DFT results

[WC] ilmenite-type MnNiO3 (remark: not the ground state): largest local magnetic moment (spin contribution) = 2.576 μB; vs experimental value: ordered moment 2.2 μB (for Mn, neutron diffraction)
[r²SCAN] ordered Ge1.5Si1.5N4 in P-6, substitutional In impurity at the Si site (InSi), substitution level 1/6: largest local magnetic moment (spin contribution) = 0.152 μB